Simulation summary

When hafnium disulfide (HfS2) (R-3m, #166) is calculated with rVV10, the calculated energy gap is 0.9 eV. When HfS2 (P-3m1) is measured, the band gap is 1.96 eV (n-type).

When HfTiGe (Ima2, #46) is calculated with HSE06, the atomic volume is 18 Å³ per atom.

We ran PBEsol on Al3GaO6 (Cm, #8) and found that its transverse acoustic velocity v_T in polycrystalline form is 4.719 km s⁻¹ and its Debye characteristic temperature from elastic data is 733.0 K.

When L10 MnPd (-0.75% uniaxial strain along [110]) is calculated with PBEsol, the density of states within about 0.4 eV of the Fermi energy is 0.544 states/eV per atom, the max. Γ phonon freq. (computed cell) is 221.4 cm-1, the highest spin magnetic moment among all atomic sites is 3.835 Bohr magnetons, the strain energy is 0.519 meV atom⁻¹ and the uniaxial stress (tension positive) is -1.353 GPa. Experimentally, unstrained MnPd (CuAuI type, P4/mmm) has an ordered moment of 4.4 μB (for Mn, 298 K, neutron diffraction).

When LuMn2Si2 (I4/mmm, #139) is calculated with WC, the density of states within about 0.2 eV of the Fermi energy is 0.501 states/eV per atom, the spin polarization P close to the Fermi level is 2.72 % and the highest spin magnetic moment among all atomic sites is 1.715 Bohr magnetons.

When Zr3S2Se4 (P3m1, #156) is calculated with LDA (remark: doubtful: it includes the strain energy of another functional's geometry), the formation energy from the elements is -1.5 eV atom⁻¹.

When Hf2TiS3Se2Te (Cm, #8) is calculated with HSE06+D3(BJ), the calculated energy gap is 0.0 eV.

We ran vdW-DF3-opt2 on Zn2HfO4 (Fd-3m, #227) and found that its calculated energy gap is 2.6 eV.